Calculated properties

a 2-atom Ta cluster on the bare GaN(10-10) surface (lowest form found, unreacted with the surface) was studied in rev-vdW-DF2 (remark: the same calculation in r2SCAN+rVV10 missed its lab check; the intact adatom is only metastable; rests on an intact structure that is metastable against reacting with the surface; a cluster reacted with the surface in this method), where its energy gain per atom on clustering of isolated adatoms (positive if clustering is favourable) equals -0.38 eV and its energy cost of splitting off one atom as an isolated adatom equals -0.75 eV. Re_4 adsorbed on F-covered α-cristobalite SiO2(101) (4.9 F/nm²) (lowest form found, unreacted with the surface) was studied in rev-vdW-DF2 (remark: the same calculation in r2SCAN+rVV10 missed its lab check; rests on an intact structure that is metastable against reacting with the surface), where its energy gain per atom on clustering of isolated adatoms (positive if clustering is favourable) equals 3.42 eV, its energy cost of splitting off one atom as an isolated adatom equals 5.57 eV, its excess energy per atom relative to the bulk metal equals 4.51 eV and its average energy per atom needed to remove all atoms of the cluster from the surface to vacuum as free atoms equals 3.58 eV. a supported Au_5 cluster on a single layer of MoSe2 (lowest form found, unreacted with the surface) was studied in DFT (PBEsol) (remark: the same calculation in r2SCAN+rVV10 missed its lab check), where its energy gain per atom on clustering of isolated adatoms (positive if clustering is favourable) equals 1.24 eV, its energy cost of splitting off one atom as an isolated adatom equals 1.37 eV, its excess energy per atom relative to the bulk metal equals 1.39 eV, its average energy per atom needed to remove all atoms of the cluster from the surface to vacuum as free atoms equals 2.34 eV and its ΔE of fission into supported clusters of size 3 and 2 equals 1.57 eV. Mg_6/h-BN monolayer (lowest form found, unreacted with the surface) was studied in HSE06+D3(BJ)//r²SCAN+rVV10 (remark: the same calculation in r2SCAN+rVV10 missed its lab check; a larger cell may hold a lower, longer shape), where its energy gain per atom on clustering of isolated adatoms (positive if clustering is favourable) equals 0.28 eV, its average energy per atom needed to remove all atoms of the cluster from the surface to vacuum as free atoms equals 0.54 eV and its ΔE of fission into supported clusters of size 4 and 2 equals 0.52 eV. a 2-atom Mg cluster on the bare RuO2(110) surface (lowest form found, unreacted with the surface) was studied in r²SCAN+rVV10 (remark: this method missed its lab check; the slab's magnetism may be an artefact), where its energy gain per atom on clustering of isolated adatoms (positive if clustering is favourable) equals -0.03 eV, its energy cost of splitting off one atom as an isolated adatom equals -0.05 eV, its excess energy per atom relative to the bulk metal equals -1.69 eV and its average energy per atom needed to remove all atoms of the cluster from the surface to vacuum as free atoms equals 3.50 eV. Within DFT (PBEsol), Co_2/Si0.5Ge0.5(100)-p(2×2), bare, buckled dimers (lowest form found, including any reaction with the surface) (remark: the same calculation in r2SCAN+rVV10 missed its lab check; an atom lies within the surface; it reacts with the surface, and a lower structure may well be missing) is found to have an energy gain per atom on clustering of isolated adatoms (positive if clustering is favourable) of 0.52 eV, an excess energy per atom relative to the bulk metal of -0.14 eV and an average energy per atom needed to remove all atoms of the cluster from the surface to vacuum as free atoms of 5.96 eV. Co_6 adsorbed on pristine rutile TiO2(110) (lowest form found, unreacted with the surface) was studied in DFT (PBEsol) (remark: the same calculation in r2SCAN+rVV10 missed its lab check; an atom lies within the surface; includes the cost of raising sunken adatoms to the surface; depends on the slab's thickness), where its energy gain per atom on clustering of isolated adatoms (positive if clustering is favourable) equals 0.01 eV and its energy cost of splitting off one atom as an isolated adatom equals 0.03 eV. a 2-atom Zn cluster on monolayer 1T-HfS2 (lowest form found, unreacted with the surface) was studied in HSE06+D3(BJ)//r²SCAN+rVV10 (remark: the same calculation in r2SCAN+rVV10 missed its lab check), where its energy gain per atom on clustering of isolated adatoms (positive if clustering is favourable) equals -0.04 eV, its energy cost of splitting off one atom as an isolated adatom equals -0.08 eV and its average energy per atom needed to remove all atoms of the cluster from the surface to vacuum as free atoms equals 0.33 eV.